Formula & Space group & System & Theory & Remark & E$_{form}$ [eV] \\
\hline
Au$_{7}$AgSn$_{2}$Sb$_{2}$ & C2/m, no. 12 & neutral Au-site vacancy (12-fold site), 24-atom cell, chemical potentials of the pure elements & PBEsol & - & 0.88 \\
Sc$_{5}$Ge$_{2}$Te$_{2}$ & Cmce, no. 64 & neutral Te-site vacancy, 36-atom cell, chemical potentials of the pure elements & PBEsol & - & 3.96 \\
MoIr7 & Fm-3m & neutral Ir vacancy (next to 10 Ir and 2 Mo), 32-atom cell, Ir-rich & optB88-vdW & doubtful: it includes the strain energy of another functional's geometry & 2.32 \\
Ba3Sr2Al5Sn & P-6m2 & neutral Sn-on-Al antisite (4-fold site), 33-atom cell, from the pure elements & r2SCAN & - & -0.42 \\
In$_{2}$PAs & Pca2$_{1}$, no. 29 & neutral In-site vacancy (next to 3 As and 1 P), 32-atom cell, chemical potentials of the pure elements & HSE06 & doubtful: it includes the strain energy of another functional's geometry & 3.12 \\
TaWS$_{2}$Se$_{2}$ & P3m1, no. 156 & neutral S on the Se site (next to 3 W), 24-atom cell, chemical potentials of the pure elements & r2SCAN+D3(BJ) & - & -0.48 \\
In5P2As2Sb & Cm & neutral Sb-on-In antisite (next to 3 P and 1 Sb), 30-atom cell, from the pure elements & r2SCAN & - & 2.03 \\
MgPb$_{2}$S$_{2}$Se & P-3m1, no. 164 & neutral Se on the Pb site, 24-atom cell, chemical potentials of the pure elements & HSE06 & doubtful: it includes the strain energy of another functional's geometry & 2.23 \\
Sc$_{2}$Mn$_{3}$Al & R-3m, no. 166 & neutral Mn on the Al site, 24-atom cell, chemical potentials of the pure elements & r2SCAN+rVV10 & doubtful & 0.10 \\
Ga2Al4AsSb5 & Pmm2 & neutral Li interstitial, 24-atom cell, from the pure elements & PET-OMAD-S+D3(BJ) (machine-learned potential) & - & -0.73 \\
Ta$_{2}$Sn$_{2}$S$_{7}$Se & P3m1, no. 156 & neutral Ta on the Sn site (site 2 of 2), 48-atom cell, chemical potentials of the pure elements & rVV10 & - & -1.62 \\
Cs$_{2}$SnHg$_{2}$Te$_{4}$ & P-1, no. 2 & neutral Cs-site vacancy, 36-atom cell, chemical potentials of the pure elements & PBEsol & - & 2.46 \\